First-principles data

compound & system & functional & remark & standard Gibbs energy change at 25 °C [kJ/mol] \\
\hline
aqueous conversion of [Ce(HO2)(H2O)6]²⁺ (distorted square antiprismatic, doublet, ligand bound by 1 O and 1 OH, protonated at coordinated O) to [Ce(HO2)(H2O)7]²⁺ (capped square antiprismatic, doublet, ligand bound by 1 O and 1 OH, protonated at coordinated O) & balanced by liquid water; ligand, in any protonation state: peroxide & ωB97M-V/SMD//B3LYP-D4 with no outer waters & not checked against measurements & -3.0 \\
aqueous conversion of [Ni(C2O4)(H2O)4] (octahedral, triplet, ligand bound by 2 carboxyl O) to [Ni(C2O4)(H2O)3] (square pyramidal, triplet, ligand bound by 2 carboxyl O) & balanced by liquid water; ligand, in any protonation state: oxalate & PBE0-D3(BJ)/SMD//B3LYP-D4 with no outer waters & not checked against measurements & 19.7 \\
aqueous conversion of [Cu(C6H4N3)(H2O)4]⁺ (square pyramidal, doublet, ligand bound by 1 ring N) to [Cu(C6H4N3)(H2O)5]⁺ (octahedral, doublet, ligand bound by 1 ring N) & balanced by liquid water; ligand, in any protonation state: benzotriazole & ωB97M-V/SMD//B3LYP-D4 with 12 explicit outer waters and a learned potential's vibrations & not checked against measurements; unsure by about 10 kJ/mol & 5.0 \\
aqueous conversion of [Cu(C2H7O7P2)(H2O)4]⁺ (octahedral, doublet, ligand bound by 1 alcohol OH and 1 phosphoryl O, protonated at coordinated alcohol O and phosphoryl O ×3) to [Cu(C2H7O7P2)(H2O)3]⁺ (square pyramidal, doublet, ligand bound by 2 phosphoryl O, protonated at alcohol O and phosphoryl O ×3) & balanced by liquid water; ligand, in any protonation state: 1-hydroxyethane-1,1-diphosphonate & PBE0-D3(BJ)/SMD//B3LYP-D4 with no outer waters & not checked against measurements & 3.5 \\
aqueous conversion of [Ta(HPO4)(OH)4(H2O)]⁻ (octahedral, singlet, ligand bound by 1 phosphoryl O, protonated at phosphoryl O) to [Ta(HPO4)(OH)4]⁻ (octahedral, singlet, ligand bound by 2 phosphoryl O, protonated at phosphoryl O) & balanced by liquid water; ligand, in any protonation state: phosphate & ωB97M-V/SMD//B3LYP-D4 with no outer waters & not checked against measurements & -0.9 \\
the aqueous conversion of [Fe(C2H3O2)(OH)(H2O)4]⁺ (octahedral, sextet, ligand bound by 1 carboxyl O) to [Fe(C2H3O2)(OH)(H2O)3]⁺ (octahedral, sextet, ligand bound by 2 carboxyl O) & balanced by liquid water; ligand, in any protonation state: acetate & ωB97M-V/SMD//B3LYP-D4 with 12 explicit outer waters and a learned potential's vibrations & not checked against measurements; unsure by about 10 kJ/mol & 6.0 \\
aqueous conversion of [La(C2H3O2)(H2O)8]²⁺ (tricapped trigonal prismatic, singlet, ligand bound by 1 carboxyl O) to [La(C2H3O2)(H2O)7]²⁺ (tricapped trigonal prismatic, singlet, ligand bound by 2 carboxyl O) & balanced by liquid water; ligand, in any protonation state: acetate & ωB97M-V/SMD//B3LYP-D4 with no outer waters & not checked against measurements & -8.0 \\
aqueous conversion of [Ca(NH3)(H2O)7]²⁺ (square antiprismatic, singlet) to [Ca(NH3)(H2O)5]²⁺ (octahedral, singlet) & reaction balanced with liquid water & r2SCAN-D4/SMD//B3LYP-D4 with no outer waters & not checked against measurements & 13.0 \\
aqueous conversion of [VO(C2O4)(OH)(H2O)2] (distorted octahedral, singlet, ligand bound by 2 carboxyl O) to [VO(C2O4)(OH)(H2O)] (trigonal bipyramidal, singlet, ligand bound by 2 carboxyl O) & balanced by liquid water; ligand, in any protonation state: oxalate & r2SCAN-D4/SMD//B3LYP-D4 with no outer waters & not checked against measurements & 3.9 \\
the aqueous conversion of [Fe(NH3)4(H2O)2]²⁺ (octahedral, quintet) to [Fe(NH3)4(H2O)]²⁺ (trigonal bipyramidal, quintet) & balanced by liquid water & PBE0-D3(BJ)/SMD//B3LYP-D4 with no outer waters & not checked against measurements; a species may have a lower form & 4.1 \\
the aqueous conversion of [Ga(HO2)3(H2O)2] (trigonal bipyramidal, singlet, ligand bound by 3 O, protonated at O ×3) to [Ga(HO2)2(H2O2)(OH)(H2O)] (trigonal bipyramidal, singlet, ligand bound by 2 O and 1 OH, protonated at O ×3 and coordinated O) & balanced by liquid water; ligand, in any protonation state: peroxide & PBE0-D3(BJ)/SMD//B3LYP-D4 with no outer waters & not checked against measurements & 2.9 \\
aqueous conversion of [HfF(OH)3(H2O)3] (capped octahedral, singlet) to [HfF(OH)3(H2O)2] (octahedral, singlet) & reaction balanced with liquid water & ωB97M-V/SMD//B3LYP-D4 with 12 explicit outer waters and a learned potential's vibrations & not checked against measurements; unsure by about 10 kJ/mol & 6.0 \\
aqueous conversion of [Ti(C4H3O6)(OH)3(H2O)]²⁻ (distorted octahedral, singlet, ligand bound by 1 alcohol O and 1 carboxyl O, protonated at alcohol O) to [Ti(C4H3O6)(OH)3]²⁻ (octahedral, singlet, ligand bound by 1 alcohol O and 2 carboxyl O, protonated at alcohol O) & balanced by liquid water; ligand, in any protonation state: L-tartrate & ωB97M-V/SMD//B3LYP-D4 with no outer waters & not checked against measurements & -15.5 \\
aqueous conversion of [Cu(NH2OH)(OH)(H2O)3]⁺ (square pyramidal, doublet, ligand bound by 1 amine N, protonated at O on N) to [Cu(NH2OH)(OH)(H2O)4]⁺ (octahedral, doublet, ligand bound by 1 amine N, protonated at O on N) & balanced by liquid water; ligand, in any protonation state: hydroxylamine & PBE0-D3(BJ)/SMD//B3LYP-D4 with no outer waters & not checked against measurements & 4.3 \\
aqueous conversion of [Ru(C3H10N2)(H2O)4]³⁺ (octahedral, doublet, ligand bound by 2 amine N) to [Ru(C3H11N2)(OH)(H2O)4]³⁺ (octahedral, doublet, ligand bound by 1 amine N, protonated at amine N) & balanced by liquid water; ligand, in any protonation state: 1,3-diaminopropane & PBE0-D3(BJ)/SMD//B3LYP-D4 with no outer waters & not checked against measurements & 34.2 \\
aqueous conversion of [Zn(NH3)(H2O)5]²⁺ (octahedral, singlet) to [Zn(NH3)(H2O)4]²⁺ (trigonal bipyramidal, singlet) & reaction balanced with liquid water & ωB97M-V/SMD//B3LYP-D4 with no outer waters & not checked against measurements & 8.1 \\
aqueous conversion of [Hf(C3H6NO2)(OH)3(H2O)] (distorted octahedral, singlet, ligand bound by 1 amine N and 1 carboxyl O) to [Hf(C3H6NO2)(OH)3(H2O)2] (capped trigonal prismatic, singlet, ligand bound by 1 amine N and 1 carboxyl O) & balanced by liquid water; ligand, in any protonation state: L-alaninate & PBE0-D3(BJ)/SMD//B3LYP-D4 with no outer waters & not checked against measurements & 34.2 \\
aqueous conversion of [Ta(NO3)(OH)4(H2O)] (distorted octahedral, singlet, ligand bound by 1 O) to [Ta(NO3)(OH)4(H2O)] (pentagonal bipyramidal, singlet, ligand bound by 2 O) & ligand, in any protonation state: nitrate & PBE0-D3(BJ)/SMD//B3LYP-D4 with no outer waters & not checked against measurements & 2.8 \\
aqueous conversion of [Ba(HO2)(H2O)8]⁺ (capped square antiprismatic, singlet, ligand bound by 1 O, protonated at O) to [Ba(HO2)(H2O)6]⁺ (square antiprismatic, singlet, ligand bound by 1 O and 1 OH, protonated at coordinated O) & balanced by liquid water; ligand, in any protonation state: peroxide & PBE0-D3(BJ)/SMD//B3LYP-D4 with no outer waters & not checked against measurements & -18.5 \\
aqueous conversion of [YF(H2O)7]²⁺ (dodecahedral, singlet) to [YF(H2O)8]²⁺ (capped square antiprismatic, singlet) & reaction balanced with liquid water & ωB97M-V/SMD//B3LYP-D4 with no outer waters & not checked against measurements & 12.6 \\
the aqueous conversion of [Sn(CH3N5)(OH)(H2O)2]⁺ (distorted seesaw, singlet, ligand bound by 1 ring N, protonated at ring N) to [Sn(CH3N5)(OH)(H2O)]⁺ (trigonal pyramidal, singlet, ligand bound by 1 ring N, protonated at ring N) & balanced by liquid water; ligand, in any protonation state: 5-aminotetrazolate & LC-ωPBE-D3(BJ)/SMD//B3LYP-D4 with no outer waters & not checked against measurements & -4.4 \\
aqueous conversion of [Ru(HO2)(H2O)5]³⁺ (octahedral, triplet, ligand bound by 1 O, protonated at O) to [Ru(HO2)(H2O)5]³⁺ (octahedral, singlet, ligand bound by 1 O, protonated at O) & ligand, in any protonation state: peroxide & r2SCAN-D4/SMD//B3LYP-D4 with no outer waters & not checked against measurements; a structure keeps a stray imaginary mode; a ligand is largely a radical, so the oxidation state is only formal & 8.1 \\
the aqueous conversion of [Sn(C2O4)(H2O)2] (distorted seesaw, singlet, ligand bound by 2 carboxyl O) to [Sn(C2O4)(H2O)] (trigonal pyramidal, singlet, ligand bound by 2 carboxyl O) & balanced by liquid water; ligand, in any protonation state: oxalate & r2SCAN-D4/SMD//B3LYP-D4 with no outer waters & not checked against measurements & 6.0 \\
aqueous conversion of [Fe(C6H5O3)(H2O)4]²⁺ (octahedral, sextet, ligand bound by 1 carbonyl O and 1 phenolic O) to [Fe(C6H6O3)(OH)(H2O)4]²⁺ (octahedral, sextet, ligand bound by 1 phenolic O, protonated at carbonyl O) & balanced by liquid water; ligand, in any protonation state: maltolate & PBE0-D3(BJ)/SMD//B3LYP-D4 with no outer waters & not checked against measurements & 27.2 \\